{"formula": "LuSi2NbO8", "sg": "I-4m2", "xc": "PBE", "hole mass (harmonic mean over directions) [m_e]": 3.331, "shear modulus (Hill average) [GPa]": 94.43, "Young's modulus (Hill average) [GPa]": 244.2, "elastic constant C11 [GPa]": 362.7, "elastic constant C12 [GPa]": 54.58, "elastic constant C13 [GPa]": 129.5}
{"formula": "Hf2ZrS5Se", "sg": "Cm, #8", "xc": "PBE", "hole mass (harmonic mean over directions) [m_e]": 0.638}
{"formula": "Cs2AlGaS4", "sg": "C2, #5", "xc": "r2SCAN", "hole mass (harmonic mean over directions) [m_e]": 2.078, "shear modulus (Hill average) [GPa]": 8.35, "Young's modulus (Hill average) [GPa]": 21.53, "energy of mixing from CsGaS2 and CsAlS2 in the C2/c structure [meV/atom]": 1.749, "Poisson's ratio (Hill average)": 0.289, "longitudinal speed of sound in a polycrystal [km/s]": 2.942}
{"formula": "K4Ta3NbS12", "sg": "R3m", "xc": "MS2", "hole mass (harmonic mean over directions) [m_e]": 0.689}